First-principles data

Q: What does ωB97X-D3(BJ) give for gaseous ZrF2(NMe2)⁻ (singlet, anion of: (dimethylamido)difluorozirconium)?
A: The Zr-F distance (center to ligand) is 1.959 Å, the Zr-N distance is 2.055 Å, the F-Zr-F angle is 126 degrees and the F-Zr-N angle is 117 degrees.

Q: What does ωB97X-D3(BJ) give for gaseous ZrF4(NMe3) (name: tetrafluoro(trimethylamine)zirconium)?
A: The Zr-F distance (center to ligand) is 1.926 Å, the Zr-N distance is 2.430 Å, the smallest F-Zr-F angle is 99 degrees, the largest F-Zr-F angle is 118 degrees, the smallest F-Zr-N angle is 81 degrees and the largest F-Zr-N angle is 180 degrees.

Task: estimate the ωB97X-D3(BJ) result for the post-reactive complex for ZrF4 + SiH2Cl2 → ZrClF3 + SiH2ClF (ligand exchange, gas phase) (singlet).
Answer: Zr-F distance (bond that the reaction breaks) 2.42 Å, Zr-F Mayer bond order (bond that the reaction breaks) 0.15, Si-Cl distance (bond that the reaction breaks) 3.26 Å, Si-Cl Mayer bond order (bond that the reaction breaks) 0.06, Zr-Cl distance (bond that the reaction forms) 2.38 Å and Zr-Cl Mayer bond order (bond that the reaction forms) 0.92

Task: estimate the ωB97X-D3(BJ) result for gaseous ZrF(NMe2) (name: (dimethylamido)fluorozirconium) (remark: a ground state's spin is unsure).
Answer: Zr-F distance 1.932 Å, Zr-N distance 2.016 Å and F-Zr-N angle 130 degrees

Task: estimate the ωB97X-D3(BJ) result for gaseous ZrF2(OH)⁺ (singlet, cation of: difluoro(hydroxo)zirconium).
Answer: Zr-F distance (center to ligand) 1.855 Å, Zr-O distance 1.847 Å, F-Zr-F angle 112 degrees and F-Zr-O angle 112 degrees

Q: What does ωB97X-D3(BJ) give for the reaction of ZrF4 with CH3OH to form Zr(CH3O)F3 and HF in the gas phase?
A: The Zr-F distance (reacting bond in the first reactant) is 1.90 Å, the Zr-F Mayer bond order (reacting bond in the first reactant) is 0.92, the Hirshfeld charge on the Zr in the first reactant is 1.06 e, the H-O distance (reacting bond in the second reactant) is 0.96 Å and the H-O Mayer bond order (reacting bond in the second reactant) is 0.98.

Task: estimate the ωB97X-D3(BJ) result for gaseous ZrF4(thf) (name: tetrafluoro(tetrahydrofuran)zirconium).
Answer: Zr-F distance (center to ligand) 1.923 Å, Zr-O distance 2.306 Å, smallest F-Zr-F angle 99 degrees, largest F-Zr-F angle 121 degrees, smallest F-Zr-O angle 80 degrees and largest F-Zr-O angle 178 degrees

Task: estimate the ωB97X-D3(BJ) result for gaseous ZrF2Cl2 (name: dichlorodifluorozirconium).
Answer: Zr-F distance (center to ligand) 1.886 Å, Zr-Cl distance (center to ligand) 2.329 Å, Cl-Zr-Cl angle 110 degrees, smallest Cl-Zr-F angle 109 degrees, largest Cl-Zr-F angle 110 degrees and F-Zr-F angle 109 degrees

Q: What does ωB97X-D3(BJ) give for a ligand-transfer intermediate in the gas-phase reaction ZrF4 + AlH(CH3)2 → ZrHF3 + Al(CH3)2F (singlet, with both the old and the new bonds)?
A: The Zr-F distance (bond that the reaction breaks) is 2.13 Å, the Zr-F Mayer bond order (bond that the reaction breaks) is 0.40, the Al-H distance (bond that the reaction breaks) is 1.74 Å, the Al-H Mayer bond order (bond that the reaction breaks) is 0.42, the Zr-H distance (bond that the reaction forms) is 2.00 Å and the Zr-H Mayer bond order (bond that the reaction forms) is 0.52.

Q: What does ωB97X-D3(BJ) give for the post-reactive complex for ZrF4 + Si2H6 → ZrHF3 + SiH3SiH2F (ligand exchange, gas phase) (singlet)?
A: The Zr-F distance (bond that the reaction breaks) is 2.33 Å, the Zr-F Mayer bond order (bond that the reaction breaks) is 0.20, the Si-H distance (bond that the reaction breaks) is 2.59 Å, the Si-H Mayer bond order (bond that the reaction breaks) is 0.04, the Zr-H distance (bond that the reaction forms) is 1.88 Å and the Zr-H Mayer bond order (bond that the reaction forms) is 0.86.

Task: estimate the ωB97X-D3(BJ) result for the transition state of the gas-phase protolysis ZrF4 + HCOOH → Zr(HCOO)F3 + HF (singlet path).
Answer: Zr-F distance (breaking bond) 2.34 Å, Zr-F Mayer bond order (breaking bond) 0.28, H-O distance (breaking bond) 1.55 Å, H-O Mayer bond order (breaking bond) 0.14, Zr-O distance (forming bond) 2.16 Å and Zr-O Mayer bond order (forming bond) 0.73

Q: What does ωB97X-D3(BJ) give for the saddle point for the gas-phase ZrF4 + HI → ZrF3I + HF protonolysis reaction (singlet path)?
A: The Zr-F distance (breaking bond) is 2.08 Å, the Zr-F Mayer bond order (breaking bond) is 0.53, the H-I distance (breaking bond) is 1.80 Å, the H-I Mayer bond order (breaking bond) is 0.62, the Zr-I distance (forming bond) is 3.00 Å and the Zr-I Mayer bond order (forming bond) is 0.47.